DFT results

crystal, space group, system, method, remark, E_surf [J/m^2]
HfWN, P3m1, "(11-20) surface, 7.8 Å thick layer", HSE12s+SOC, doubtful: it includes the strain energy of another functional's geometry, 2.4